crystal & symmetry & functional & result \\
\hline
GaInScY & F-43m & DFT (r2SCAN) & electronic DOS in a window of about ±0.2 eV centered on the Fermi energy 0.501 states/eV per atom; mean Fermi speed 4.179 10⁵ m/s \\
AuCoP & P4/nmm & SOGGA & formation energy -0.23 eV atom⁻¹ \\
Al$_3$CuNi$_2$ & P-3m1 & DFT (r2SCAN) & electronic DOS in a window of about ±0.2 eV centered on the Fermi energy 0.247 states/eV per atom; polycrystalline shear modulus in the Voigt-Reuss-Hill approximation 82.34 GPa; VRH-averaged elastic modulus E 211.7 GPa; C11 306.1 GPa; C12 113.3 GPa; C13 77.13 GPa \\
Cr$_2$NiPt$_5$ & I4/mmm & DFT-PBEsol & electronic DOS in a window of about ±0.4 eV centered on the Fermi energy 1.136 states/eV per atom; spin polarization near the Fermi level 58.07 %; polycrystalline shear modulus in the Voigt-Reuss-Hill approximation 121.5 GPa; VRH-averaged elastic modulus E 314.3 GPa; ω$_{max}$(Γ) of the simulation cell 238.4 1/cm; max. atomic spin moment m$_s$ 2.621 μB \\